Calculated properties

r2SCAN+rVV10 gives SrLa2Pb2As4 [P-3m1] a mass per unit volume of 6.65 g/cm3, a formation energy ΔE_cp relative to the most competing phases of 50 meV atom⁻¹, a cohesive energy of the solid of 4.34 eV per atom and a DOS at the Fermi level of 0.01 per eV per atom.
r2SCAN+rVV10 gives Y6RuI10 [P-1] a mass per unit volume of 5.07 g/cm3 and a cohesive energy of the solid of 4.19 eV per atom.
r²SCAN gives ordered CaMg0.5Cd0.5 [P4/mmm] a mass per unit volume of 3.07 g/cm3, a formation energy ΔE_cp relative to the most competing phases of 22 meV atom⁻¹, a cohesive energy of the solid of 1.96 eV per atom and a DOS at the Fermi level of 0.67 per eV per atom.
r2SCAN+rVV10 predicts that Zn2PF [P21] has a mass per unit volume of 4.74 g/cm3, a formation energy ΔE_cp relative to the most competing phases of 30 meV atom⁻¹ and a cohesive energy of the solid of 3.06 eV per atom.